First-principles data

Task: estimate the PET-MAD-S 1.6 (machine-learned potential) result for RbLiGeF$_6$ in P312, No. 149 ([0001], [1$\bar{1}$00] shear strain component = +3.6%).
Answer: E(ε) − E(0) 1.015 meV per atom and stress in shear 0.589 GPa

Task: estimate the vdW-DF-cx result for ZrRu$_2$Si in Fm$\bar{3}$m, No. 225 (ε_[001] = -2%, uniaxial).
Answer: E(ε) − E(0) 6.633 meV per atom and σ$_{uniaxial}$ (tensile > 0) -7.314 GPa

Q: What does PBEsol give for BeCdSe$_2$ in Cm, No. 8 (biaxially strained by -0.75% in the (010) plane)?
A: The E(ε) − E(0) is 0.947 meV per atom and the direction-averaged in-plane stress σ$_{ip}$ (positive for tension) is -0.930 GPa.

Q: What does GFN1-xTB (tight binding) give for Ti$_6$O in P$\bar{3}$1m, No. 162 (+3.6% strain along [0001], no Poisson relaxation)?
A: The E(ε) − E(0) is 16.91 meV per atom and the σ$_{uniaxial}$ (tensile > 0) is 7.872 GPa.

Q: What does vdW-DF3-opt2 give for CaCuTeF in P4/nmm, No. 129 (biaxially strained by +0.75% in the (001) plane)?
A: The E(ε) − E(0) is 0.435 meV per atom and the direction-averaged in-plane stress σ$_{ip}$ (positive for tension) is 0.675 GPa.

Q: What does rigid-ion Morse (force field) give for Ba$_2$SrCaO$_4$ in P2/m, No. 10 ([100], [010] shear strain component = +5.4%)?
A: The E(ε) − E(0) is 6.087 meV per atom and the stress in shear is 2.031 GPa.

Task: estimate the r2SCAN result for LiLa2AuO2Te2 in P-4m2 (+1.5% biaxial strain in the (001) plane).
Answer: E(ε) − E(0) 3.573 meV per atom and direction-averaged in-plane stress σ$_{ip}$ (positive for tension) 1.721 GPa

Task: estimate the PET-OMAD-S+D3(BJ) (machine-learned potential) result for K$_4$ZnSb$_2$ in R$\bar{3}$m, No. 166 (biaxially strained by +2% in the (10$\bar{1}$0) plane).
Answer: E(ε) − E(0) 2.733 meV per atom and direction-averaged in-plane stress σ$_{ip}$ (positive for tension) 0.579 GPa

Q: What does LDA give for InGaPAs in R3m, No. 160 (biaxially strained by -4.5% in the (0001) plane)?
A: The E(ε) − E(0) is 48.21 meV per atom and the direction-averaged in-plane stress σ$_{ip}$ (positive for tension) is -7.763 GPa.

Task: estimate the PET-OMAD-S (machine-learned potential) result for Ti$_3$Au in P4/mmm, No. 123 (biaxially strained by +2% in the (001) plane).
Answer: E(ε) − E(0) 1.356 meV per atom and direction-averaged in-plane stress σ$_{ip}$ (positive for tension) 0.763 GPa

Task: estimate the PET-MAD-S 1.6 (machine-learned potential) result for Ni$_2$CuSn in I4/mmm, No. 139 (biaxially strained by -1% in the (001) plane).
Answer: E(ε) − E(0) 0.972 meV per atom and direction-averaged in-plane stress σ$_{ip}$ (positive for tension) -1.311 GPa

Task: estimate the MACE-MPA-0 (machine-learned potential) result for CdZnIn4O8 in R3m (+0.8% biaxial strain in the (0001) plane).
Answer: E(ε) − E(0) 1.278 meV per atom and direction-averaged in-plane stress σ$_{ip}$ (positive for tension) 1.834 GPa